OCCH2CC(O)O on Ir(100) by rev-vdW-DF2 => nearest-neighbour C_ads–Ir_surf distance 2.06 Å, nearest-neighbour O_ads–Ir_surf distance 2.10 Å, longest O–C bond in the adsorbed species 1.42 Å, length of the longest C-C bond within the adsorbed species 1.53 Å, longest C–H bond in the adsorbed species 1.11 Å